DFT results

optB88-vdW//rev-vdW-DF2 gives the reaction Cu(acac)2(g) + HCHO(g) → Cu(s) + 2 CH3CCH(g) + 2 CH2CO(g) + CO(g) + 2 H2O(g) (acac: acetylacetonate) (remark: this method missed its lab check, putting depositions too far uphill) a reaction energy without zero-point or thermal corrections of 5.95 eV, a reaction free energy at 200 °C with each gas at 1 bar of 1.56 eV, a reaction free energy at 300 °C with each gas at 1 bar of 0.74 eV and a reaction free energy at 400 °C with each gas at 1 bar of -0.08 eV.